Computed values

- OsSe2 in Pa-3, -3.6% biaxial strain in the (001) plane: r2SCAN meta-GGA near-Fermi-level density of states (DOS, window half-width ≈ 0.4 eV) 0.060 states/eV per atom
- Ba2InSe5Y in Cmc2_1, under biaxial strain of +4.5% in the (001) plane: r2SCAN meta-GGA hole effective mass (harmonic mean over directions) 0.568 m_e, E_strain 21.76 meV/atom, mean in-plane stress (negative in compression) 2.485 GPa
- Ga4As3Sb in Cm: GGA-PBE formation enthalpy -0.30 eV/atom
- Al2IrTa in I-4m2, +2.4% axial strain in the [110] direction: GGA-PBEsol average strain perpendicular to the loading direction -0.644 %
- Cu2GaAlO4 in P-3m1: GGA-PBEsol lowest zone-center optical phonon frequency (negative if imaginary) 60.94 1/cm, one-third of the trace of the high-frequency dielectric tensor 5.787, orientationally averaged refractive index in the long-wavelength limit 2.406, Δn (ne − no) -0.319
- S3Se3Te2Zr4 in Pm: PBE+D3(BJ) near-Fermi-level density of states (DOS, window half-width ≈ 0.4 eV) 0.210 states/eV per atom
- Co4PdSi10 in I4/mmm: MACE-MPA-0 (machine-learned potential) Hill shear modulus 54.03 GPa, VRH Young's modulus 147.0 GPa, C11 273.1 GPa, C12 100.6 GPa, C13 155.1 GPa, C33 215.8 GPa
- cubic Li3Bi in Fm-3m, -1.2% biaxial strain in the (001) plane: GGA-PBE mean atomic volume 19.3 Å³/atom
- ThPt2Si2 in I4/mmm: GGA-PBEsol mean atomic volume 17.6 Å³/atom
- NPPb3 in Pm-3m: GGA-PBEsol (remark: without LO-TO splitting) highest Γ-point phonon frequency 105 1/cm
- ordered In0.5Ga0.5N in P3m1: GGA-PBE formation enthalpy -0.09 eV/atom
- C2SiTi in P3m1: GGA-PBEsol (remark: doubtful) hole effective mass (harmonic mean over directions) 1.966 m_e
- ordered AlTe0.5Se0.5 in R3m: PBE+D3(BJ) (remark: doubtful) static k value 9.5
- CdTe, -0.5% axial strain in the [111] direction: GGA-PBE E_strain 0.131 meV/atom, uniaxial stress (tension positive) -0.231 GPa
- CHf2N2V in P3m1: GGA-PBEsol (remark: doubtful: it includes the strain energy of another functional's geometry) formation enthalpy -1.36 eV/atom
- NaICl2 in R-3m: GGA-PBEsol hole effective mass (harmonic mean over directions) 1.444 m_e